According to r²SCAN+rVV10, initially pristine TiN (100), with 5.6 N per nm² replaced by O (0.71 nm² cell) (remark: from a provisional projection) has a mean O-Ti ICOHP (added O bonded to 5 Ti) of -2.39 eV and a mean O-Ti bond order ICOBI (added O bonded to 5 Ti) of 0.32.